compound & symmetry & functional & computed E_gap [eV] \\
\hline
BiAlSe2F4 & P-1, #2 & r2SCAN+rVV10 & 0.49 \\
Cd3BeTe4 & Cmc2_1, #36 & hybrid DFT (HSE06) & 1.98 \\